Calculated properties

| Formula | Symmetry | System | Method | Closest tin–antimony distance, charge state +1 [angstrom] | off-centre displacement of the Sn atom at charge +1 [angstrom] |
|---|---|---|---|---|---|
| zinc-blende gallium antimonide | F-43m | tin-for-gallium substitution | DD-RSH-CAM | 2.77 | 0.04 |